DFT-PBEsol predicts that Li2AlBS4 [I-4] has an energy of formation of -1.1 eV per atom.
DFT-PBEsol gives HfZrIn [#107] an elastic Debye temperature of 250.4 K.
MACE-MPA-0 (machine-learned potential) gives CaMg₅As₄ [#164] a shear modulus (Hill average) of 21.64 GPa, a Young's modulus (Hill average) of 56.99 GPa, an elastic constant C11 of 91.86 GPa, an elastic constant C12 of 48.60 GPa, an elastic constant C13 of 26.81 GPa and an elastic constant C33 of 83.31 GPa.
DFT-PBEsol gives RaCd₂Sb₂ [#164] (at 2 gigapascals) (remark: without LO-TO splitting) a top optical phonon of 148 cm⁻¹.
DFT-PBEsol predicts that Rh4AgLi [Pmmm] (+2.4% shear strain between [010] and [001]) (remark: without LO-TO splitting) has a top optical phonon of 531 cm⁻¹.
DFT-r2SCAN gives In₂Al₃AsBi₄ [#160] a lowest optical phonon at the zone centre (negative if imaginary) of 21.97 cm⁻¹.
mBEEF gives MgTaAu₂ [#123] a density of states within about 0.2 eV of the Fermi level of 0.542 states/eV per atom and a mean Fermi velocity of 6.824 10⁵ m/s.
DFT-HSE06 predicts that GaB₃As₃Sb [#156] has a calculated smallest direct gap of 0.962 eV.
DFT-r2SCAN predicts that Mn₂AlB₂ MAB phase (uniaxial [100] strain of -2%) has a lowest optical phonon at the zone centre (negative if imaginary) of 209.7 cm⁻¹.
DFT-PBEsol gives Ta₄GaInC₂ [#187] a volume of 15 Å³ per atom.
r²SCAN+D3(BJ) gives BiRhCl₆ [#5] a mean distance from the Cl site to its first shell of neighbours of 2.358 Å.
DFT-PBEsol predicts that MnCuF6 [R-3] (remark: not the ground state) has a net moment of 0.5 μB per atom.
DFT-HSE06 gives CrNi₅ [#65] (remark: doubtful) a volume of 12 Å³ per atom.
MN15 predicts that ScInN2 [I41/amd] has a calculated band gap of 4.0 eV.
BLYP predicts that MnFe₂Co₃ [#123] (+2.4% biaxial (110) strain at constant perpendicular cell length) has a density of states within about 0.2 eV of the Fermi level of 0.391 states/eV per atom, a spin polarisation near the Fermi level of -8.74 % and a largest spin moment on one atom of 3.245 μB.
HISS gives Ti₃VC₂N₂ [#99] a calculated band gap of 0.0 eV.